DFT results

Q: What does r2SCAN give for hexagonal GeMn3 in P63/mmc (+2.4% biaxial strain in the (11-20) plane)?
A: The unit-cell parameter a is 5.542 Å, the c is 4.489 Å, the theoretical density is 6.704 g/cm3, the ⟨d_NN⟩ is 2.704 Å, the shortest Ge–X distance (X in the first shell) is 2.711 Å and the longest Ge–X distance (X = first-shell neighbor) is 2.781 Å.
As measured, unstrained GeMn3 (D0_19, P63/mmc) has a = 5.347 Å (composition Mn3.4Ge).